At the r2SCAN level, hexagonal Ta2InB [P6_3/mmc] shows a 400–700 nm absorption cross section per volume of a sphere in water in the small-particle limit of 11 μm²/μm³ and a 700–1350 nm absorption cross section per volume of a sphere in water in the small-particle limit of 5.1 μm²/μm³.
According to r2SCAN, monoclinic Mg2Cu2Si [C2/c] has a 400–700 nm absorption cross section per volume of a sphere in water in the small-particle limit of 12 μm²/μm³ and a 700–1350 nm absorption cross section per volume of a sphere in water in the small-particle limit of 4.2 μm²/μm³.
At the r2SCAN level, monoclinic SrLa2YS4 [P2/m] shows a 400–700 nm absorption cross section per volume of a sphere in water in the small-particle limit of 34 μm²/μm³ and a 700–1350 nm absorption cross section per volume of a sphere in water in the small-particle limit of 24 μm²/μm³.
According to r2SCAN, rhombohedral Sr2MgSbO6 [R-3] has a 400–700 nm absorption cross section per volume of a sphere in water in the small-particle limit of 1.1 μm²/μm³ and a 700–1350 nm absorption cross section per volume of a sphere in water in the small-particle limit of 18 μm²/μm³.
At the r2SCAN level, tetragonal PdPt12Zn3 [P4/mmm] shows a 400–700 nm absorption cross section per volume of a sphere in water in the small-particle limit of 15 μm²/μm³ and a 700–1350 nm absorption cross section per volume of a sphere in water in the small-particle limit of 2.6 μm²/μm³.
At the r2SCAN level, tetragonal W4Mo [I4/m] shows a 400–700 nm absorption cross section per volume of a sphere in water in the small-particle limit of 10 μm²/μm³ and a 700–1350 nm absorption cross section per volume of a sphere in water in the small-particle limit of 5.4 μm²/μm³.
At the r2SCAN level, tetragonal Hf4Rh3Zn [I4/mmm] shows a 400–700 nm absorption cross section per volume of a sphere in water in the small-particle limit of 19 μm²/μm³ and a 700–1350 nm absorption cross section per volume of a sphere in water in the small-particle limit of 5.4 μm²/μm³.
At the r2SCAN level, rhombohedral Ba2RuPdGa6 [R-3m] shows a 400–700 nm absorption cross section per volume of a sphere in water in the small-particle limit of 15 μm²/μm³ and a 700–1350 nm absorption cross section per volume of a sphere in water in the small-particle limit of 6.2 μm²/μm³.
At the r2SCAN+rVV10 level, trigonal LaY2Se3 [P-3m1] shows a 400–700 nm absorption cross section per volume of a sphere in water in the small-particle limit of 48 μm²/μm³ and a 700–1350 nm absorption cross section per volume of a sphere in water in the small-particle limit of 7.7 μm²/μm³.
At the r2SCAN level, tetragonal Ba3Bi2O7 [I4/mmm] shows a 400–700 nm absorption cross section per volume of a sphere in water in the small-particle limit of 3.3 μm²/μm³ and a 700–1350 nm absorption cross section per volume of a sphere in water in the small-particle limit of 28 μm²/μm³.
At the r2SCAN level, tetragonal Y2Pt4ZnAl3 [P-4m2] shows a 400–700 nm absorption cross section per volume of a sphere in water in the small-particle limit of 26 μm²/μm³ and a 700–1350 nm absorption cross section per volume of a sphere in water in the small-particle limit of 5.0 μm²/μm³.
At the r2SCAN level, tetragonal Sr2Cu6Ge2P3 [I4/mmm] shows a 400–700 nm absorption cross section per volume of a sphere in water in the small-particle limit of 15 μm²/μm³ and a 700–1350 nm absorption cross section per volume of a sphere in water in the small-particle limit of 12 μm²/μm³.
At the r2SCAN level, rhombohedral Ta3V8Pt [R3m] shows a 400–700 nm absorption cross section per volume of a sphere in water in the small-particle limit of 11 μm²/μm³ and a 700–1350 nm absorption cross section per volume of a sphere in water in the small-particle limit of 3.2 μm²/μm³.
At the r2SCAN level, tetragonal Sr2Pt4AgSn3 [P-4m2] shows a 400–700 nm absorption cross section per volume of a sphere in water in the small-particle limit of 27 μm²/μm³ and a 700–1350 nm absorption cross section per volume of a sphere in water in the small-particle limit of 6.3 μm²/μm³.
According to r2SCAN, tetragonal Pt5CdP [P4/mmm] has a 400–700 nm absorption cross section per volume of a sphere in water in the small-particle limit of 13 μm²/μm³ and a 700–1350 nm absorption cross section per volume of a sphere in water in the small-particle limit of 3.8 μm²/μm³.
According to r2SCAN, MgCuAu6 [P4/mmm] has a 400–700 nm absorption cross section per volume of a sphere in water in the small-particle limit of 27 μm²/μm³ and a 700–1350 nm absorption cross section per volume of a sphere in water in the small-particle limit of 1.4 μm²/μm³.